{"compound": "SrNiSnGe2", "space_group": "I4mm", "method": "r²SCAN", "D(E) averaged from about 0.4 eV below to about 0.4 eV above E_F [states/eV per atom]": 0.353}
{"compound": "MgYNi2Ga2", "space_group": "P-3m1", "system": "(11-20) surface, 8.3 Å film", "method": "r²SCAN", "D(E) averaged from about 0.2 eV below to about 0.2 eV above E_F [states/eV per atom]": 0.586}
{"compound": "Cd5Zn3Se6Te2", "space_group": "R3m", "system": "neutral Cd antisite on the Te site (next to 4 Cd), supercell of 48 atoms", "method": "HSE06", "theoretical largest eigenvalue gap in the neighborhood of the Fermi level [eV]": 0.509, "theoretical energy of the lowest unoccupied state relative to the highest occupied state [eV]": 0.509}
{"compound": "Cd4SSeTe2", "space_group": "Amm2", "method": "r²SCAN", "lattice parameter a [angstrom]": 4.451, "unit-cell parameter b [angstrom]": 8.905, "unit-cell edge length c [angstrom]": 12.50}
{"compound": "Ta3Ni2", "space_group": "I4/mmm", "system": "(110) face, 8.9 Å thick", "method": "HSEsol", "theoretical E_gap [eV]": 0.00}
{"compound": "In7P2Sb5", "space_group": "Cm", "system": "neutral P vacancy defect (site 2 of 2), vs. pure elements, 42 atoms/cell", "method": "r²SCAN", "E_f [eV]": 2.23}
{"compound": "TaAu5", "space_group": "P4/mmm", "system": "(110) surface, 6.2 Å film", "method": "r²SCAN", "mean distance to the closest neighbouring atom [angstrom]": 2.826, "slab thickness between the outermost nuclei [angstrom]": 4.230, "shortest interatomic contact [angstrom]": 2.739}
{"compound": "W2Mo2S3Te5", "space_group": "P3m1", "system": "Nb substituting for W (next to 6 Te), doped with 25% niobium", "method": "PBEsol+DMFT", "largest lasting magnetic moment of any d shell in the paramagnetic regime [Bohr magnetons]": 0.280, "largest instantaneous d-shell moment m_inst [Bohr magnetons]": 1.774}
{"compound": "PtNiAgAl3", "space_group": "P3m1", "method": "PBEsol", "remark": "doubtful", "D(E) averaged from about 0.2 eV below to about 0.2 eV above E_F [states/eV per atom]": 0.377}
{"compound": "Sn3PtS4Se4", "space_group": "Pm", "system": "Al substituting for Sn (next to 3 S and 3 Se), 1 out of 6", "method": "optB88-vdW", "theoretical largest eigenvalue gap in the neighborhood of the Fermi level [eV]": 0.455, "theoretical energy of the lowest unoccupied state relative to the highest occupied state [eV]": 0.000}
{"compound": "YNbSi", "space_group": "P4/nmm", "system": "(100) face, 7.9 Å thick", "method": "PBEsol", "E_vac − E_F [eV]": 3.62}
{"compound": "Pd2Au8Al", "space_group": "C2/m", "system": "(100) face, 20.7 Å thick", "method": "HSEsol", "remark": "doubtful: it includes the strain energy of another functional's geometry", "γ_surf [J/m^2]": 1.45}
{"compound": "Y2C", "space_group": "Fd-3m", "method": "LDA", "remark": "doubtful: it includes the strain energy of another functional's geometry", "E_f [eV atom⁻¹]": -0.31}
{"compound": "CsAu2P", "space_group": "Cmcm", "system": "(010) face, 14.4 Å thick", "method": "HSE12s", "electron affinity χ [eV]": 1.83}
{"compound": "HfTiGe2O8", "space_group": "Imm2", "system": "neutral Ge vacancy defect (site 1 of 2), supercell of 24 atoms", "method": "r²SCAN+D3(BJ)-ATM", "theoretical largest eigenvalue gap in the neighborhood of the Fermi level [eV]": 1.152, "theoretical energy of the lowest unoccupied state relative to the highest occupied state [eV]": 0.000}
{"compound": "GeSi3", "space_group": "P31m", "system": "P substituting for Ge (site 2 of 2), doped with 5.56% phosphorus", "method": "r²SCAN", "theoretical largest eigenvalue gap in the neighborhood of the Fermi level [eV]": 0.453, "theoretical energy of the lowest unoccupied state relative to the highest occupied state [eV]": 0.000}